crystal & space group & method & result \\
\hline
Ca$_{3}$InSb$_{3}$ & Pnma & r2SCAN+rVV10 shifted to the HSE06 gap & zero-frequency electronic refractive index 3.39; optical dielectric constant 11.5; RI at 589 nm 4.36; long-wavelength birefringence 0.146; optical birefringence at 589 nm 0.337; absorption threshold for vertical transitions at α = 1 μm⁻¹ 1.20 eV \\
Rb$_{2}$HfSeS$_{2}$ & Cmcm & r2SCAN+rVV10 shifted to the HSE06 gap & zero-frequency electronic refractive index 2.12; optical dielectric constant 4.47; RI at 589 nm 2.25; long-wavelength birefringence 0.133; optical birefringence at 589 nm 0.229; absorption threshold for vertical transitions at α = 1 μm⁻¹ 2.74 eV \\
Ca$_{5}$O$_{4}$(OH)$_{2}$ & P-3m1 & r2SCAN+rVV10 shifted to the HSE06 gap & zero-frequency electronic refractive index 1.75; optical dielectric constant 3.06; RI at 589 nm 1.77; long-wavelength birefringence 0.003; optical birefringence at 589 nm 0.005; ν$_{d}$ 45 \\
BaSbF7 & P-1 & r2SCAN shifted to the HSE06 gap & zero-frequency electronic refractive index 1.50; optical dielectric constant 2.24; RI at 589 nm 1.51; long-wavelength birefringence 0.021; optical birefringence at 589 nm 0.022; ν$_{d}$ 85 \\
Ca$_{4}$MgF$_{10}$ & I4/m & r2SCAN shifted to the HSE06 gap & zero-frequency electronic refractive index 1.46; optical dielectric constant 2.13; RI at 589 nm 1.47; long-wavelength birefringence 0.000; optical birefringence at 589 nm 0.000; ν$_{d}$ 110 \\
TmAl$_{3}$C$_{3}$ & P6$_{3}$/mmc & r2SCAN shifted to the HSE06 gap & zero-frequency electronic refractive index 2.98; optical dielectric constant 8.88; RI at 589 nm 3.56; long-wavelength birefringence 0.136; optical birefringence at 589 nm 0.097; absorption threshold for vertical transitions at α = 1 μm⁻¹ 1.93 eV \\
C22H8F8 & P-1 & r2SCAN+rVV10 shifted to the HSE06 gap & zero-frequency electronic refractive index 1.88; optical dielectric constant 3.52; RI at 589 nm 1.97; long-wavelength birefringence 0.670; optical birefringence at 589 nm 0.802; ν$_{d}$ 12 \\
SrNi$_{2}$F$_{8}$ & C2 & r2SCAN+U shifted to the HSE06 gap & zero-frequency electronic refractive index 1.69; optical dielectric constant 2.86; RI at 589 nm 1.76; long-wavelength birefringence 0.148; optical birefringence at 589 nm 0.154; ν$_{d}$ 11 \\